DFT results

Compound, Space group, Functional, Remark, Atomic volume [Å3/atom]
Nb₆Mo₅Pt, "Immm, no. 71", r2SCAN+D3(BJ), -, 16.4
Sc₂S, "P4/nmm, no. 129", r2SCAN, -, 20.5
ferrous selenate, "Pmn2₁, no. 31", HSE06, not the ground state, 12.3
ordered In₀.₁₂₅Ga₀.₁₂₅Al₀.₇₅Sb, "Cm, no. 8", r2SCAN, -, 30.1